We ran GGA-PBE on a neutral S vacancy (site 2 of 3) in a sheet of W4SeS7 (36-atom cell, from the pure elements) (remark: doubtful: it includes the strain energy of another functional's geometry) and found that its ΔE<sub>f</sub> is 2.84 eV.